HISS predicts that an O vacancy near the interface of amorphous Hf0.5Zr0.5O2 on amorphous SiO2 (0.3 Å into the amorphous Hf0.5Zr0.5O2 from interface 1) (remark: one site in one model; a metastable level in HSE06; the same calculation in HSE06 missed its lab check) has a (+1/0) charge transition level above the VBM of amorphous Hf0.5Zr0.5O2 of 3.02 eV.